At the LAK on r2SCAN geometries level, an In atom (bonded to 6 O; 2.73 Å from the defect) at interstitial H (charge +1; as a hydroxyl; nearest metals Zn at 2.4 Å, In at 2.6 Å, In at 2.7 Å, In at 2.8 Å and Zn at 2.8 Å) in amorphous indium zinc oxide with an atomic In:Zn ratio of 5:1 (remark: such values missed their lab check, which had only other elements; a learned potential made the glass) shows a quadrupole coupling C_Q of ¹¹⁵In of -238 MHz. According to r2SCAN, an In atom (bonded to 5 O; to 6 O without the defect; 1.80 Å from the defect) at an O vacancy with one H 3.7 Å away (charge -1; as H on metal; the missing O was bonded to 1 In and 2 Zn; the metals nearest to the vacant site are Zn at 1.7 Å, In at 1.8 Å, Zn at 1.8 Å, Zn at 3.0 Å and In at 3.4 Å) in amorphous In-Zn oxide (In:Zn = 2:1) (remark: such values missed their lab check, which had only other elements; a learned potential made the glass; it may ionize in a larger cell; metals trap two of the electrons, and in HSE06 such forms are almost never as stable as charge +1) has a quadrupole coupling C_Q of ¹¹⁵In of 181 MHz and a field-gradient asymmetry η of 0.75. At the r2SCAN level, an In atom (bonded to 6 O at 2.12 to 2.49 Å) (the lower in coupling of 2 such) in non-crystalline In–Ga–Zn oxide with [In]:[Ga]:[Zn] = 3:2:1 (non-defective cell, melt-quench realization 3) (remark: such values missed their lab check, which had only other elements; a learned potential made the glass) shows a quadrupole coupling C_Q of ¹¹⁵In of -249 MHz and a field-gradient asymmetry η of 0.79. According to HSE06 on r2SCAN geometries, an In atom (bonded to 5 O at 2.10 to 2.18 Å) in amorphous indium zinc oxide with an atomic In:Zn ratio of 1:2 (non-defective cell, melt-quench realization 4) (remark: such values missed their lab check, which had only other elements; a learned potential made the glass) has a quadrupole coupling C_Q of ¹¹⁵In of 248 MHz. According to LAK on r2SCAN geometries, an In atom (bonded to 6 O; 3.83 Å from the defect) at an O vacancy holding one H (charge +1; as H on metal; the missing O was bonded to 1 In and 2 Ga; nearest metals Ga at 1.6 Å, In at 2.2 Å, Ga at 2.8 Å, In at 3.4 Å and Ga at 3.6 Å) in amorphous indium gallium oxide with an atomic In:Ga ratio of 1:1 (remark: such values missed their lab check, which had only other elements; a learned potential made the glass; includes a lasting rearrangement of the glass) has a quadrupole coupling C_Q of ¹¹⁵In of 345 MHz. At the HSE06 on r2SCAN geometries level, an In atom (bonded to 5 O at 2.08 to 2.19 Å) in In$_2$O$_3$ with an amorphous structure (non-defective cell, melt-quench realization 6) (remark: such values missed their lab check, which had only other elements; a learned potential made the glass) shows a quadrupole coupling C_Q of ¹¹⁵In of 270 MHz. According to r2SCAN, an In atom (bonded to 6 O; 2.72 Å from the defect) at an O vacancy (charge +2; the missing O was bonded to 3 In and 1 Ga; nearest metals In at 2.1 Å, Ga at 2.4 Å, In at 2.5 Å, In at 2.7 Å and Ga at 3.3 Å) in amorphous In-Ga oxide (In:Ga = 3:1) (remark: such values missed their lab check, which had only other elements; a learned potential made the glass) has a quadrupole coupling C_Q of ¹¹⁵In of -160 MHz and a field-gradient asymmetry η of 0.55. According to r2SCAN, an In atom (bonded to 7 O; 3.62 Å from the defect) at interstitial H (charge -1; as H on metal; nearest metals In at 2.0 Å, In at 2.0 Å, Ga at 3.0 Å, Ga at 3.2 Å and In at 3.5 Å) in amorphous indium gallium oxide with an atomic In:Ga ratio of 2:1 (remark: such values missed their lab check, which had only other elements; a learned potential made the glass; usually not the lowest form at this charge; includes a lasting rearrangement of the glass) has a quadrupole coupling C_Q of ¹¹⁵In of 110 MHz and a field-gradient asymmetry η of 0.69. At the r2SCAN level, an In atom (bonded to 5 O; 3.91 Å from the defect) at an O vacancy (charge +2; the missing O was bonded to 2 In and 2 Ga; nearest metals Ga at 2.3 Å, In at 2.4 Å, Ga at 2.4 Å, In at 2.4 Å and Ga at 3.3 Å) in amorphous indium gallium oxide with an atomic In:Ga ratio of 1:2 (remark: such values missed their lab check, which had only other elements; a learned potential made the glass) shows a quadrupole coupling C_Q of ¹¹⁵In of -233 MHz and a field-gradient asymmetry η of 0.54. According to r2SCAN, an In atom (bonded to 5 O; 3.60 Å from the defect) at an O vacancy holding two H (charge +2; as one H on metal and a hydroxyl; the missing O was bonded to 1 In and 2 Ga; nearest metals Ga at 1.9 Å, Ga at 2.2 Å, In at 2.8 Å, In at 3.4 Å and In at 3.5 Å) in amorphous In-Ga-Zn oxide (In:Ga:Zn = 3:1:1) (remark: such values missed their lab check, which had only other elements; a learned potential made the glass) has a quadrupole coupling C_Q of ¹¹⁵In of 59 MHz and a field-gradient asymmetry η of 0.81. According to HSE06 on r2SCAN geometries, an In atom (bonded to 6 O; 2.60 Å from the defect) at interstitial H (charge +1; as a hydroxyl; nearest metals Zn at 2.4 Å, Zn at 2.5 Å, Zn at 2.5 Å, In at 2.6 Å and In at 2.7 Å) in amorphous In-Ga-Zn oxide (In:Ga:Zn = 5:1:3) (remark: such values missed their lab check, which had only other elements; a learned potential made the glass; the structure isn't a minimum in HSE06; includes a lasting rearrangement of the glass) has a quadrupole coupling C_Q of ¹¹⁵In of -183 MHz.